First-principles data

At the HSE06 on r2SCAN+rVV10 geometries level, a free-standing (010) film of 6 cation layers cut from polar orthorhombic (Pca21) HfO2 (polar axis c, at +1.5% biaxial strain, bare) (remark: not checked against measurements; it may have no barrier to the lower form; only metastable; the k-mesh can miss a band edge) shows an EA (bulk band edge, mean of both faces) of 2.65 eV.
At the HSE06 on r2SCAN+rVV10 geometries level, a free-standing (011) film of 4 cation layers cut from polar orthorhombic (Pca21) Hf0.5Zr0.5O2 (polar axis c, Hf and Zr in alternate planes, with 1 × (F⁻ added on the positive face and O replaced by F on the negative face) per 37 Å² cell) (remark: not checked against measurements; the k-mesh can miss a band edge) shows an E<sub>ea</sub> relative to the bulk conduction-band edge (positively polarised face) of 3.66 eV and an electron affinity (EA) based on the bulk conduction band edge, on the face with negative polarisation charge of 1.67 eV.
According to HSE06 on r2SCAN+rVV10 geometries, a free-standing (101) film of 3 cation layers cut from anatase (I41/amd) TiO2 (bare) (remark: not checked against measurements; the k-mesh can miss a band edge) has an EA (bulk band edge, mean of both faces) of 4.83 eV.
At the r2SCAN+rVV10 level, a free-standing (011) film of 8 cation layers cut from polar orthorhombic (Pca21) ZrO2 (polar axis c, with 1 NH3 taken up on each face per 38 Å² cell) (remark: not checked against measurements; it may have no barrier to the lower form; sensitive to the arrangement of H; only metastable; the k-mesh can miss a band edge) shows an E<sub>ea</sub> relative to the bulk conduction-band edge (positively polarised face) of 1.19 eV and an electron affinity (EA) based on the bulk conduction band edge, on the face with negative polarisation charge of 3.13 eV.
According to r2SCAN+rVV10, a freestanding corundum-type Al<sub>2</sub>O<sub>3</sub> (α phase, R-3c) nanosheet with (0001) faces and a thickness of 8 cation layers (indexed on a 4.8 × 4.8 × 13.0 Å cell, with 1 NH3 taken up on each face per 20 Å² cell) (remark: not checked against measurements; the lowest empty level may be a vacuum state; sensitive to the arrangement of H; the k-mesh can miss a band edge) has a χ (mean of both faces) of 0.49 eV and a calculated E<sub>gap</sub> (counting any surface states) of 2.29 eV.
At the one-shot HSE06 on r2SCAN+rVV10 orbitals and geometries level, a free-standing (10-10) film of 2 cation layers cut from hexagonal (P-3m1) La2O3 (indexed on a 3.9 × 3.9 × 6.1 Å cell, bare) (remark: not checked against measurements; it may have no barrier to the lower form; only metastable; the k-mesh can miss a band edge) shows an EA (bulk band edge, mean of both faces) of 1.20 eV.